First-principles data

## Mg3Al4Ge2 [P-62m]
DFT-r2SCAN results
shear modulus: 23.4 GPa
Young's modulus: 63.2 GPa
Poisson ratio: 0.35
density: 3.26 g/cm³
hydrostatic bulk modulus: 69.7 GPa
universal anisotropy index: 0.32